Computed values

Calculations on Ir₂CrO₇ (space group P2₁, No. 4) with r²SCAN+rVV10 (remark: the magnetic order is undecided) yield a largest atomic moment of 0.19 μB, a magnetisation of 0.08 T, a size of the spin polarisation at Fermi level of 10 % and a lead of parallel spins over the best other order of 0.0 meV per magnetic atom.
With r²SCAN, we obtain for Fe₂ThYB₂ (space group P4mm, No. 99) a largest atomic moment of 1.79 μB, a magnetisation of 0.36 T, a size of the spin polarisation at Fermi level of 50 % and a lead of parallel spins over the best other order of 14.7 meV per magnetic atom.
Calculations on RuCrSrBaO₆ (space group P6₃mc, No. 186) with r²SCAN yield a largest atomic moment of 2.06 μB and a magnetisation of 0.00 T.
Calculations on NiY₂SiO₆ (space group Pnma, No. 62) with r²SCAN+U yield a largest atomic moment of 1.65 μB, a magnetisation of 0.00 T and a lead of parallel spins over the best other order of -6 meV per magnetic atom.
With r²SCAN, we obtain for CoNi7 (space group Fm-3m) a largest atomic moment of 1.96 μB, a magnetisation of 0.95 T, a size of the spin polarisation at Fermi level of 72 % and a lead of parallel spins over the best other order of 38 meV per magnetic atom.
Calculations on Mn₈V₂Nb₃Sc₂ (space group I4̄, No. 82) with r²SCAN yield a largest atomic moment of 3.07 μB, a magnetisation of 0.00 T and a size of the spin polarisation at Fermi level of 0.00 %.
With r²SCAN, we obtain for Al₂FeTa (space group Pmm2, No. 25) a largest atomic moment of 0.97 μB, a magnetisation of 0.00 T and a size of the spin polarisation at Fermi level of 10 %.
Calculations on Li5MgMnN4 (space group Pmmn) with r²SCANh (remark: the magnetic order is undecided) yield a largest atomic moment of 1.67 μB, a magnetisation of 0.00 T and a lead of parallel spins over the best other order of -0.2 meV per magnetic atom.
Calculations on TlV₄LiC₄₂S₈ (space group P3, No. 143) with GGA-PBEsol (remark: the magnetic order is undecided) yield a largest atomic moment of 0.72 μB, a magnetisation of 0.04 T, a size of the spin polarisation at Fermi level of 61 % and a lead of parallel spins over the best other order of 0.0 meV per magnetic atom.
Calculations on Ni₉Ge (space group P4/mmm, No. 123) with r²SCAN (remark: the magnetic order is undecided) yield a largest atomic moment of 0.86 μB, a magnetisation of 0.55 T, a size of the spin polarisation at Fermi level of 63 % and a lead of parallel spins over the best other order of 1 meV per magnetic atom.
With r²SCAN+rVV10, we obtain for Cu₃BiO₄ (space group P2/m, No. 10) a largest atomic moment of 0.60 μB, a magnetisation of 0.00 T and a lead of parallel spins over the best other order of -36 meV per magnetic atom.
With r²SCAN, we obtain for Cd4Fe6Te13 (space group I-43m) a largest atomic moment of 3.39 μB, a magnetisation of 0.00 T and a lead of parallel spins over the best other order of -314 meV per magnetic atom.